Calculated properties

Compound, Space group, System, Theory, Remark, Result
Nb2IrPd, "P4/mmm, no. 123", -, v2-sregTM, -, density of states within about 0.2 eV of the Fermi energy 0.788 states/eV per atom; average electron speed at the Fermi level 5.119 10⁵ m/s
La2PtSe, "R-3m, no. 166", "(10-10) surface, 12.0 Å thick", HSE03, -, density of states within about 0.2 eV of the Fermi energy 0.575 states/eV per atom
Ir2Rh, I4/mmm, "(100) surface, 5.4 Å film", DFT (LDA), -, density of states within about 0.2 eV of the Fermi energy 1.829 states/eV per atom
NbRuRhAl, P4mm, -, DFT-HSE06, -, density of states within about 0.2 eV of the Fermi energy 0.456 states/eV per atom; average electron speed at the Fermi level 5.001 10⁵ m/s
Nb5In, "P4/mmm, no. 123", "(101) surface, 9.6 Å thick", DFT (LDA), -, density of states within about 0.2 eV of the Fermi energy 0.862 states/eV per atom
FePt4Pd, -, "(101) film, about 11 Å thick, with Au for the outermost Pt", DFT-HSE06, -, density of states within about 0.2 eV of the Fermi energy 0.433 states/eV per atom; spin polarization near E_F -36.52 %; max. atomic spin moment m_s 3.611 μ_B
Hf2NbWC4, C2/m, "(010) surface, 7.9 Å film", DFT (LDA), -, density of states within about 0.2 eV of the Fermi energy 0.412 states/eV per atom
TaNi4Ga, "C2/m, no. 12", "(100) surface, 8.5 Å thick", r²SCAN+rVV10, -, density of states within about 0.2 eV of the Fermi energy 0.615 states/eV per atom
La3CoAl3Sn2, "P-62m, no. 189", "(10-10) surface, 6.4 Å thick", vdW-DF-C09, doubtful, density of states within about 0.2 eV of the Fermi energy 0.792 states/eV per atom
TaMoSi, "P-62m, no. 189", -, v2-sregTM, -, density of states within about 0.2 eV of the Fermi energy 0.350 states/eV per atom
CaAuCuGe2, "I-4m2, no. 119", "(100) surface, 8.5 Å thick", HSE03, doubtful, density of states within about 0.2 eV of the Fermi energy 0.349 states/eV per atom
AuPb3, "I-42m, no. 121", "(110) surface, 8.5 Å thick", DFT-PBEsol, doubtful, density of states within about 0.2 eV of the Fermi energy 0.598 states/eV per atom
Ta2RuPt, "C2/m, no. 12", "(001) surface, 9.7 Å thick", DFT-PBEsol, -, density of states within about 0.2 eV of the Fermi energy 0.785 states/eV per atom
ZrGaSe, "P4/nmm, no. 129", "(100) surface, 3.7 Å thick", v2-sregTM, -, density of states within about 0.2 eV of the Fermi energy 0.497 states/eV per atom
Zr6C3N2, "C2/m, no. 12", "(110) surface, 4.7 Å thick", SG4, -, density of states within about 0.2 eV of the Fermi energy 0.604 states/eV per atom
Au3Cu, -, "(0001) film, about 12 Å thick ({0001} on the underlying hexagonal axes)", DFT-r2SCAN, doubtful, density of states within about 0.2 eV of the Fermi energy 0.281 states/eV per atom
Zr3O2, "R-3c, no. 167", "(10-11) surface, 6.9 Å thick", DFT-PBEsol, -, density of states within about 0.2 eV of the Fermi energy 0.683 states/eV per atom
LaNiGeN, "P4/nmm, no. 129", "(100) surface, 5.7 Å thick", EV93, -, density of states within about 0.2 eV of the Fermi energy 0.515 states/eV per atom
V4MoMn5, "P4/mmm, no. 123", "(101) surface, 11.2 Å thick", DFT-HSE06, -, density of states within about 0.2 eV of the Fermi energy 0.328 states/eV per atom
Fe2CoPt3, "P2/m, no. 10", "(001) surface, 13.0 Å thick", HISS, -, density of states within about 0.2 eV of the Fermi energy 0.330 states/eV per atom; spin polarization near E_F -28.93 %; max. atomic spin moment m_s 3.515 μ_B
Ba2AgO4, "I4/mmm, no. 139", "(001) surface, 6.4 Å thick", DFT (LDA), -, density of states within about 0.2 eV of the Fermi energy 0.735 states/eV per atom
tantalum dihydride (TaH2), "Fm-3m, no. 225", "(111) surface, 5.2 Å thick", r²SCAN+SOC, -, density of states within about 0.2 eV of the Fermi energy 0.516 states/eV per atom
TiTa, "P4/nmm, no. 129", "(100) surface, 4.9 Å thick", r²SCAN+SOC, -, density of states within about 0.2 eV of the Fermi energy 1.210 states/eV per atom
CuNi3Sn2Sb, "Cm, no. 8", "(010) surface, 6.0 Å thick", DFT-HSE06, -, density of states within about 0.2 eV of the Fermi energy 0.357 states/eV per atom